DFT results

Q: What does GGA-PBEsol give for Fe6CoPt (space group P4/mmm) (+1% biaxial strain in the (001) plane)?
A: The density of states within about 0.2 eV of the Fermi level is 0.625 states/eV per atom, the spin polarisation near the Fermi level is -39.96 %, the largest spin moment on one atom is 2.700 μB, the energy relative to the unstrained cell is 1.325 meV/atom and the mean in-plane stress, positive in tension is 1.989 GPa.

Q: What does r²SCAN give for TaMoIr3Co3 (space group No. 38) ((010) biaxial strain, ε = +1.5%)?
A: The density of states within about 0.2 eV of the Fermi level is 0.713 states/eV per atom.

Q: What does DFT-LDA give for ZrS2 (space group No. 164) (in the unit cell of TiS2)?
A: The density of states within about 0.2 eV of the Fermi level is 0.162 states/eV per atom and the mean Fermi velocity is 4.796 10⁵ m/s.

Q: What does r²SCAN give for SnSi2 (space group No. 164)?
A: The density of states within about 0.2 eV of the Fermi level is 0.225 states/eV per atom.

Task: estimate the GGA-PBE result for Pb2CdSeTe2 (space group No. 107) ((001) in-plane biaxial strain of +3%, no out-of-plane cell relaxation) (remark: doubtful).
Answer: density of states within about 0.2 eV of the Fermi level 0.052 states/eV per atom

Task: estimate the vdW-DF-cx result for Pb2Zr2Se3Te3 (space group Amm2) (remark: doubtful: the k-mesh, or the interpolation on it, may be too coarse).
Answer: density of states within about 0.2 eV of the Fermi level 0.241 states/eV per atom

Q: What does DFT-LDA give for NbSTe (space group No. 160)?
A: The density of states within about 0.2 eV of the Fermi level is 0.974 states/eV per atom and the mean Fermi velocity is 2.193 10⁵ m/s.

Q: What does MS2 give for HfTa3C4 (space group C2/m) (+2% biaxial strain in the (100) plane)?
A: The density of states within about 0.2 eV of the Fermi level is 0.303 states/eV per atom.

Q: What does GGA-PBE give for W2MoCrN4 (space group No. 156) (remark: doubtful)?
A: The density of states within about 0.2 eV of the Fermi level is 0.469 states/eV per atom.

Q: What does r²SCAN give for PdSi (space group No. 216) (P = 12 GPa)?
A: The density of states within about 0.2 eV of the Fermi level is 0.388 states/eV per atom and the mean Fermi velocity is 10.79 10⁵ m/s.

Task: estimate the r²SCAN+D3(BJ) result for VZrTi2N4 (space group No. 12).
Answer: density of states within about 0.2 eV of the Fermi level 0.341 states/eV per atom, spin polarisation near the Fermi level -17.71 % and largest spin moment on one atom 1.618 μB

Task: estimate the LAK result for Ba2RuNbO6 (space group No. 123) (+2% [110] uniaxial strain).
Answer: density of states within about 0.2 eV of the Fermi level 0.204 states/eV per atom, spin polarisation near the Fermi level -82.32 % and largest spin moment on one atom 0.835 μB

Q: What does GGA-PBEsol give for δ-NbNi3 ((001) biaxial strain, ε = -1%)?
A: The density of states within about 0.2 eV of the Fermi level is 0.660 states/eV per atom.

Task: estimate the GGA-PBE result for TaRe (space group No. 65).
Answer: density of states within about 0.2 eV of the Fermi level 0.519 states/eV per atom and mean Fermi velocity 6.725 10⁵ m/s

Task: estimate the r²SCAN result for CuInF4 (space group Cmmm) (+5.4% shear strain between [010] and [100]) (remark: doubtful).
Answer: density of states within about 0.2 eV of the Fermi level 0.243 states/eV per atom and spin polarisation near the Fermi level -78.57 %

Q: What does DFT-LDA give for Ga2NP (space group P-6m2) (remark: doubtful)?
A: The density of states within about 0.2 eV of the Fermi level is 0.048 states/eV per atom.

Task: estimate the MS2 result for CsHf2P2 (space group I4/mmm).
Answer: density of states within about 0.2 eV of the Fermi level 0.465 states/eV per atom

Q: What does GGA-PBEsol give for BaAs2 (space group No. 191) (in the unit cell of BaSi2)?
A: The density of states within about 0.2 eV of the Fermi level is 0.310 states/eV per atom.

Q: What does GGA-PBE give for IrNi2Au (space group Pmmm) (at 4.5 GPa)?
A: The density of states within about 0.2 eV of the Fermi level is 1.472 states/eV per atom, the mean Fermi velocity is 2.056 10⁵ m/s, the spin polarisation near the Fermi level is 0.98 % and the largest spin moment on one atom is 0.267 μB.

Task: estimate the r²SCAN result for PdGeAs (space group No. 216).
Answer: density of states within about 0.2 eV of the Fermi level 0.533 states/eV per atom and mean Fermi velocity 7.353 10⁵ m/s

Q: What does GGA-PBEsol give for ε-Ag3Sn (space group Pmmn) (+1.6% biaxial strain in the (001) plane) (remark: doubtful: the k-mesh, or the interpolation on it, may be too coarse)?
A: The density of states within about 0.2 eV of the Fermi level is 0.248 states/eV per atom.

Q: What does GGA-PBEsol give for AgCu2Sn (space group No. 166) (P = 3 GPa)?
A: The density of states within about 0.2 eV of the Fermi level is 0.222 states/eV per atom.

Q: What does GGA-PBEsol give for B2NAs (space group No. 156)?
A: The density of states within about 0.2 eV of the Fermi level is 0.053 states/eV per atom.

Q: What does GGA-PBEsol give for Ag (+1.5% [110] uniaxial strain)?
A: The density of states within about 0.2 eV of the Fermi level is 0.264 states/eV per atom, the mean Fermi velocity is 14.14 10⁵ m/s and the uniaxial stress, positive in tension is 0.290 GPa.